Computed values

## GaN, magnesium–indium defect pair (Mg_{Ga}–In_{Ga}), charge 0, spin 1/2, about C1 symmetry, nucleus: Ga with 4 N at 1.91 to 1.96 Å, 1.91 Å from the atom with the most spin, the highest in isotropic coupling's size of 3 such
DD-PBE0 on HSE06 geometries results
remark: may not be the lowest state of this charge; the cell is far too small for this state; sensitive to the k-mesh; the isotropic part lacks core polarization
A_iso(⁶⁹Ga): -37.4 MHz
anisotropic part (A∥ − a_iso)/2 of the ⁶⁹Ga hyperfine interaction: 1.22 MHz